{"compound": "CoMo4SiB2", "space_group": "I4/mcm", "method": "r2SCAN meta-GGA", "mean atomic volume [Å³/atom]": 11.9}
{"compound": "NiVCl6 (nickel vanadium chloride)", "space_group": "P312", "method": "HSE06 hybrid DFT", "HSE06 band gap [eV]": 2.25}